HSE06 predicts that a Si vacancy near the interface of SiO2 on Si(001) under 1.5% biaxial tension (site with 4 bonded Si neighbours, 7.6 Å into Si from interface 1) (remark: one site in one model; this method missed its lab check) has an optical (vertical) transition level ε_opt(+1→0) above the valence band edge of Si of 0.23 eV, a lattice relaxation energy following the vertical +1 → 0 transition of 0.14 eV, an optical (vertical) transition level ε_opt(0→+1) above the valence band edge of Si of -0.34 eV, a lattice relaxation energy following the vertical 0 → +1 transition of 0.43 eV and a total mass-weighted displacement, +1/0 of 6.1 amu^½ Å.

transition-state theory on r2SCAN-D4//PBE0-D3(BJ) predicts that the gas-phase reaction GeCl3(StBu) → GeCl3(SH) + Me2C=CH2 (remark: not checked against measurements) has a log10 of the first-order rate coefficient at the high-pressure limit, in s⁻¹, at 200 °C of -3.0, a log10 of the first-order rate coefficient at the high-pressure limit, in s⁻¹, at 300 °C of 0.0 and a log10 of the first-order rate coefficient at the high-pressure limit, in s⁻¹, at 400 °C of 2.1.

HSE06 gives N_O with added F near the a-Al2O3/a-InGaZnO4 interface (z = 6.5 Å into amorphous InGaZnO4, with z = 0 at interface 1) (remark: one site in one model) a net spin polarization N↑ − N↓ in charge state -1 of 1 Bohr magnetons and a Hirshfeld spin population of the most spin-polarized atom, N, charge state -1 of 0.69 Bohr magnetons.

HSE06 ΔSCF on r2SCAN+rVV10 geometries gives a C atom (in C2H5; bonded to 2 H and C, and to Ga of the surface) of reacted AlEt3 (split into C4H10Al (on O) and C2H5 (on Ga)) on InGaZnO4 (amorphous, bare surface) (areal coverage of 0.86 per square nanometer) (remark: not checked against measurements; one small patch, and a learned potential made the glass; other products may be lower) a C 1s CLS (ref. C bonded to 2 H, C and Al in AlEt3 gas) of 0.39 eV.

HSE06 on r2SCAN geometries predicts that substitutional N on the C site at the Si core of the Lomer edge dislocation in SiC in F-43m, #216 (Burgers vector 1/2⟨110⟩, line along ⟨110⟩, glide plane (001), core structure: 5/7 ring, one defect per 12.3 Å of line) (remark: not checked against measurements; the crystal between the cell's cores is strongly sheared) has a most stable charge state at the dislocation core with the Fermi level at mid-gap of 1 e and a most stable charge state in the bulk with the Fermi level at mid-gap of 1 e.

HSE06 predicts that C on O's site next to interstitial H in alpha-quartz SiO2 in P3221 (charge 0, spin 1/2, about C1 symmetry, nucleus: Si with 3 O at 1.61 to 1.62 Å and 1 C at 1.80 Å, 1.8 Å from the atom with the most spin, mean of 2 alike) has a spin density integrated over the atom's Voronoi cell of 0.020 electrons, an atomic s spin population ρs (PAW sphere) of -0.005 electrons, a p-projected spin magnetization within the atom's PAW sphere of -0.004 electrons and a Nd↑ − Nd↓ in the atom's PAW sphere of 0.009 electrons.

r2SCAN predicts that an O vacancy near the interface of amorphous HfO2 on amorphous Al2O3 (5.1 Å into the amorphous Al2O3 from interface 2, at a site bonded to 3 Al, Fermi level at the VBM of amorphous HfO2, against O2 molecules) (remark: one site in one model; not converged with the cell's size; a lower structure may be missing; not checked against measurements) has a formation energy of the defect with charge q = +2 of 1.08 eV.

r2SCAN+rVV10//rev-vdW-DF2 gives the reaction SiClI2* → SiI2* + Cl* on Si-terminated TaSi2(10-12) (remark: the same calculation in rev-vdW-DF2 missed its lab check) a barrier height from the adsorbed reactant to the transition state of 0.37 eV.

r2SCAN gives P on O's site in ZrO2 in Pca21 (on the 4a site with 3 Zr + 1 O neighbours at a mean 2.23 Å) a shortest P–O bond length, q = +5 of 1.58 Å, an off-center distance of the P dopant, charge state +5 of 1.23 Å, a shortest P–O bond length, q = +3 of 1.64 Å, an off-center distance of the P dopant, charge state +3 of 1.16 Å, a shortest P–O bond length, q = +1 of 1.74 Å and an off-center distance of the P dopant, charge state +1 of 0.76 Å.

B2GP-PLYP-D3(BJ)//ωB97X-D3(BJ) gives the gas-phase dissociative ionization e⁻ + GaMe2(NCO) → GaMe2 + NCO⁺ + 2 e⁻ (remark: not checked against measurements) a minimum energy thermochemically required for the reaction at 0 K of 16.55 eV.

r2SCAN gives F at the coincidence interface between Ir(111) and bcc Ta(110) (solute in its most stable interstice, coverage 1 atom per 0.77 nm², 6 surface cells matched to 5, twisted by 19.5°, Ta lattice strained 0.8% and -1.3%) (remark: not checked against measurements; an idealized interface, with no sites tried inside the Ta) a segregation energy relative to a substitutional site in bulk Ir (negative = favorable segregation) of -3.47 eV.

r2SCAN gives an ordered substitutional alloy with As occupying 1/8 of the N sites in AlN in P63mc, #186 (wurtzite, charge-neutral Al8N7As supercell, space group P3m1, uniaxial tension along [0001], other stress components relaxed) a lateral strain normal to both the tensile axis and [2-1-10] at 11.2% elongation of -1.5 % and a lateral strain normal to both the tensile axis and [2-1-10] at 11.9% elongation of -1.5 %.

a collision-limit estimate on ωB97M(2)//PBE0-D3(BJ) with Lindemann falloff predicts that the gas-phase reaction CHCCHCCHCHO → CHCCHCCH + HCO (remark: not checked against measurements) has an upper bound on the rate constant as log10(k/s⁻¹), 300 °C, 100 Pa N2 of -7.8.

r2SCAN+rVV10 gives the reaction BH3(g) → BH2* + H* (dissociative adsorption) at two neighbouring top atoms (bare Si and bare Si) on otherwise H-covered Si(111) (1.15 nm² cell) (remark: not checked against measurements) an E_ads before reaction (negative = bound) of -1.26 eV and an E_rxn (product vs. separated reactants) of -2.31 eV.

transition-state theory on rev-vdW-DF2//r2SCAN+rVV10 predicts that the reaction [C5H7O2]* + Ru(EtCp)(dmpd) → dmpd* + [C5H7O2]Ru(EtCp) (Ru(EtCp)(dmpd) = (2,4-dimethylpentadienyl)(ethylcyclopentadienyl)ruthenium) at a full inhibitor layer of acetylacetone (enol) (bound by Hacac + NH2* → C5H7O2* + NH3; 3.4 per nm²) on amorphous Si3N4 with 4.3 NH2 and 4.3 NH per nm² (1.16 nm² cell, gas at 10 Pa) (remark: not checked against measurements; a structure isn't fully relaxed; from a constrained structure, not a true saddle; its edge-sharing tetrahedra may be unusually reactive; one patch of a glass that a learned potential made; the final products' energy is unknown; the slab has a lower form; with estimated vibrations) has a log10 of the net rate per site in s⁻¹ at 150 °C, ignoring competing reactions of -90.7, a log10 of the net rate per site in s⁻¹ at 250 °C, ignoring competing reactions of -73.5 and a log10 of the net rate per site in s⁻¹ at 350 °C, ignoring competing reactions of -61.8.

r2SCAN with HSE06 band edges predicts that Ni on Sc's site in ScAl7N8 in Cm (an ordered alloy) (remark: such peaks were too low in GaN; this method missed its lab check on levels) has a luminescence peak if a centre of charge -1 captures a hole radiatively of 2.35 eV.

r2SCAN gives Ge (Fd-3m) with As on 1.56% of the Ge sites (6.8×10²⁰ cm⁻³) (periodic array of neutral dopants, at the undoped r2SCAN lattice, no spin-orbit coupling, conduction band edge taken at L) (remark: the same calculation in HSE06 missed its lab check) a rigid-band blue shift of the absorption edge of the undoped host at the same electron density of 0.504 eV, an optical mass m_opt of the unperturbed host bands filled to the same electron concentration of 0.167 m₀ and an unscreened free-carrier plasma energy from rigid filling of the undoped host's conduction bands to the same electron concentration of 2.37 eV.

LDA gives tetragonal (P42/nmc) HfO2 with Gd on 6.25% of the cation sites and compensating vacancies on 1.56% of the O sites (clamped to the polar phase's (001) plane at -3% biaxial strain, in its own lowest orientation, one quasi-random Hf30Gd2O63 cell) (remark: the same calculation in r2SCAN+rVV10 missed its lab check) a tr(ε^S)/3 (static, relative) of 33.9, a static dielectric constant ε33 along the film normal (fixed strain, 4-fold axis along the normal) of 21.1, a smallest principal component of the clamped static dielectric tensor of 21.0, an intermediate principal value of the clamped static dielectric tensor of 39.6 and a largest eigenvalue of the static dielectric tensor at fixed strain of 41.3.

optB88-vdW//rev-vdW-DF2 predicts that Al(EtCp)Cl2 adsorbed on Al-terminated RuAl(100) (remark: the same calculation in rev-vdW-DF2 missed its lab check on binding energies) has a harmonic Gibbs free energy of adsorption at 10 Pa and 200 °C of -1.20 eV, a harmonic Gibbs free energy of adsorption at 10 Pa and 300 °C of -0.89 eV and a harmonic Gibbs free energy of adsorption at 10 Pa and 400 °C of -0.59 eV.

PBEsol gives SrAl2 in Imma (r2SCAN structure, axes a < c < b) a vF (Fermi-surface average) of 5.78 ×10⁵ m/s.

PBE0-D3(BJ)//ωB97X-D3(BJ) gives H⁺ fragment ion production via e⁻ + AlH2(SH) → AlH(SH) + H⁺ + 2e⁻ in the gas phase (remark: not checked against measurements) a minimum energy thermochemically required for the reaction at 0 K of 16.98 eV.

PBEsol ΔSCF on r2SCAN+rVV10 geometries gives a surface O atom (bonded to Ir, and to Si of the adsorbate; 0.8 Å above the adsorbate-free surface's top heavy atom) beside reacted SiMeCl3 (split into CH3Cl2Si (on Ir and O) and Cl (on Ir)) on p(2×2)-O/Ir(111) (0.25 ML, fcc hollow) (areal coverage of 0.98 per square nanometer) (remark: its lab check passed, but had no case like this; other products may be lower) an O 1s BE (vs. EF, one-point calibration to experiment) of 529.89 eV.

binary-encounter-Bethe (BEB) theory on Hartree-Fock orbitals with an ωB97M-V threshold predicts that gaseous MoCl3(NMe2) (name: trichloro(dimethylamido)molybdenum) (remark: not checked against measurements; Hartree-Fock's electronic state may differ from DFT's) has a Maxwellian electron-impact ionization rate coefficient at Te = 2 eV of 4.2e-16 m³/s, a Maxwellian electron-impact ionization rate coefficient at Te = 3 eV of 3.5e-15 m³/s, a Maxwellian electron-impact ionization rate coefficient at Te = 5 eV of 2.4e-14 m³/s and a Maxwellian electron-impact ionization rate coefficient at Te = 10 eV of 1.3e-13 m³/s.

r2SCAN+rVV10 on rev-vdW-DF2 geometries predicts that an ordered monolayer of the thiol C12H23F3S (R-SH → RS* + ½ H2, R = 12,12,12-trifluorododecyl) on bare Mo(110) substrate (surface density 4.09 molecules per nm², 2 in each cell) (remark: this kind of calculation missed its lab check; such changes were mostly too negative) has a ΔΦ of -0.68 eV.